Calculations on Li2TlI3 (P-4m2) with r²SCAN (remark: doubtful: two programs disagree under PBEsol) yield a birefringence (extraordinary less ordinary index) of -0.068.

With LDA, we obtain for ordered Al0.5Ga0.5P0.375As0.5Sb0.125 (Pm) (remark: doubtful: it includes the strain energy of another functional's geometry) an energy of formation of -0.4 eV/atom.